First-principles data

Compound	Symmetry	Case	Functional	Remark	Result
MoCu	P4/nmm	-	DFT-PBEsol	-	enthalpy of formation 0.25 eV per atom
W$_4$S$_3$Se$_5$	Pm	strained +1.2% in shear between [010] and [001]	GFN1-xTB (tight binding)	doubtful	electron effective mass m* 0.66 m₀
SrZn$_3$O$_4$	R-3m	-	DFT-PBEsol	-	volume per atom 11.3 Å^3/atom
Ti2W3	C2/m	-	DFT (r2SCAN)	-	DOS within ~0.2 eV of E$_F$ 1.022 states/eV per atom